Simulation summary

B3LYP-D4/C-PCM with no outer waters run on [Hf(C7H4O3)(H2O)6]2+ (solvent: water), square antiprismatic, singlet, ligand bound by 1 carboxyl O and 1 phenolic O; ligand, in any protonation state: salicylate finished: bond length from Hf to the ligand's phenolic O = 2.018 Å, bond length from Hf to the ligand's carboxyl O = 2.091 Å, shortest bond length from Hf to water = 2.243 Å, longest bond length from Hf to water = 2.346 Å